Computed values

Crystal	Symmetry	System	Method	Remark	Result
Al5Co4Ir(110)	No. 123	4.1 Å film	MACE-MPA-0 (machine-learned potential)	-	γ_surf 2.15 J m-2
InGa2N2As	Imm2	-	PBEsol	-	calculated energy gap 0.00 eV
MnIn2AlZn2S8	No. 12	-	PBEsol	-	atomic volume 19.4 A^3/atom
Ru5Sc6Ge	No. 71	neutral Ge(Ru) center (site 3 of 3), 24-atom cell	PBEsol	-	electronic density of states near the Fermi level (within about 0.4 eV) 0.430 states/eV per atom
ZrNbB2	C2	Ga substituting for B (9-fold site), 1 in 14	PBEsol	-	substitutional energy 1.82 eV
AuAg5La2Ca	No. 38	-	PET-OMat-S (machine-learned potential)	-	GH 13.39 GPa; E_Hill 36.76 GPa; frequency of the highest optical mode at Γ in the computed cell 161.2 cm⁻¹; energy relative to the composition-weighted average of CaLa2Ag6 and CaLa2Au6 in their P6/mmm forms -12.86 meV/atom; ν (Hill average) 0.373; isotropic aggregate VP 2.903 km/s
CuH	P63mc	(11-20) surface, 4.2 Å film	LDA	-	calculated smallest direct gap 0.807 eV
Mn2ScYCSi2	No. 8	Cu(Mn) center (site 1 of 2), 1 in 8	PBEsol	-	substitutional energy 0.82 eV
BiOsBaO6	No. 149	-	OFR2	-	electronic density of states near the Fermi level (within about 0.4 eV) 0.363 states/eV per atom; spin polarization around the Fermi energy 52.96 %; maximum local spin moment 0.714 μ_B
In2AuBaGe(100)	No. 107	7.0 Å film	r²SCAN+SOC	-	γ_surf 0.68 J m-2
TeAsCl	No. 186	2D slab, 1 layer	r²SCAN+rVV10	-	CBM effective mass 0.17 m0
PdSrP	No. 198	-	r²SCAN+rVV10	-	electronic density of states near the Fermi level (within about 0.4 eV) 0.367 states/eV per atom
NbK2FrO4(100)	No. 121	13.0 Å film	HISS	-	calculated energy gap 5.06 eV
Hf3NiGe2	Pnma	(100) surface, 15.9 Å film	vdW-DF3-opt2	doubtful: it includes the strain energy of another functional's geometry	γ_surf 2.03 J m-2
AuCu8	No. 71	-	r2SCAN	-	atomic volume 12.3 A^3/atom
AgRhMg6	No. 139	neutral V(Rh) center, 72-atom cell	r²SCAN+D3(BJ)	-	electronic density of states near the Fermi level (within about 0.4 eV) 0.329 states/eV per atom
NiBiF5	C2/c	O substituting for F (site 1 of 3), 1 in 20	r²SCAN+rVV10	not the ground state; doubtful: this method may have relaxed the cell to another structure than the given one	substitutional energy 2.44 eV
In4Pd2Rh	No. 139	neutral Pd(Rh) center, 28-atom cell	PBEsol	-	electronic density of states near the Fermi level (within about 0.4 eV) 0.449 states/eV per atom
WTi2O6	-	(10-10) film, about 13 Å thick (on the ordered crystal's own axes)	r2SCAN	-	net spin moment 0.21 Bohr magnetons per atom
Al2CaTe4(100)	No. 125	8.0 Å film	PBEsol	-	calculated energy gap 1.96 eV
Al2GaInO6(001)	No. 15	10.4 Å film	r2SCAN	-	γ_surf 1.16 J m-2
Ag2CaSiSe4(100)	No. 23	7.0 Å film	rev-vdW-DF2	-	ionization potential 5.66 eV
Zn2CdRb2O4	No. 12	neutral O(i) center, 36-atom cell, from the pure elements	HSE06	doubtful: it includes the strain energy of another functional's geometry	defect formation enthalpy ΔHf 0.79 eV
Ni9Pt3Fe4	No. 65	neutral V(Pt) center (site 1 of 2), 32-atom cell, from the pure elements	r²SCAN+rVV10	doubtful: it includes the strain energy of another functional's geometry	defect formation enthalpy ΔHf 2.47 eV
Ni2VSi3	No. 115	-	r2SCAN	-	length of lattice vector a 3.784 Å; lattice parameter c 5.533 Å; theoretical density 5.293 g/cc; mean nearest-neighbour (NN) spacing 2.337 Å; average distance between Ni and its 8 nearest neighbours 2.344 Å
ScTiAl6	P4/mmm	neutral Ti vacancy, 64-atom cell	r2SCAN	-	electronic density of states near the Fermi level (within about 0.4 eV) 0.358 states/eV per atom
Zn2PdTa(110)	No. 123	10.1 Å film	HSE12	-	electronic density of states near the Fermi level (within about 0.2 eV) 0.393 states/eV per atom
CuLiNaAs	No. 40	-	r2SCAN	-	atomic volume 18.6 A^3/atom
Sr2GeO4	P21/c	Sn substituting for Ge, 1 in 4	r2SCAN	-	substitutional energy 1.82 eV
Mg2C3	No. 58	Zn(C) center (2-fold site), 1 in 24	DD-RSH-CAM	-	calculated max. energy gap near EF 1.346 eV; calculated energy of the lowest unoccupied state relative to the highest occupied state 0.000 eV; net magnetic moment of the simulation cell (spin only) 2 μ_B; maximum local spin moment 0.295 μ_B
Nb4TaZrN6	No. 156	neutral Ta(Zr) center, 48-atom cell	HSE06	-	electronic density of states near the Fermi level (within about 0.4 eV) 0.186 states/eV per atom
Rh4Fe	No. 139	Co(Fe) center, 1 in 5	PBEsol	not the ground state	substitutional energy 0.08 eV